At the r2SCAN level, inverse spinel magnesium indium oxide (#74) (temperature: 300 K) shows a frequency below which phonons contribute 50% of κ_L of 59 cm-1 and a frequency below which phonons contribute 90% of κ_L of 156 cm-1. According to r2SCAN, the cesium magnesium hydride Cs2MgH4 (#139) (temperature: 300 K) has a frequency below which phonons contribute 50% of κ_L of 44 cm-1 and a frequency below which phonons contribute 90% of κ_L of 75 cm-1.